Simulation summary

1. MgZr3Au2NiAl2 (Amm2): LDA formation energy per atom -0.6 eV atom⁻¹
2. YGeBi (Cmcm): PBEsol formation energy per atom -0.7 eV atom⁻¹
3. Cd2Hg2SSe3 (P3m1): LDA+SOC formation energy per atom -0.4 eV atom⁻¹
4. Sc3TaO (Pm-3m): PBEsol formation energy per atom -1.1 eV atom⁻¹
5. Mo3Cu2 (I4/mmm): mBEEF formation energy per atom 0.3 eV atom⁻¹
6. InGa2AlSb4 (Amm2): r2SCAN formation energy per atom -0.2 eV atom⁻¹
7. NaRbTeSe (P3m1): WC formation energy per atom -0.7 eV atom⁻¹
8. Zr2As (P4/nmm): r2SCAN formation energy per atom -1.0 eV atom⁻¹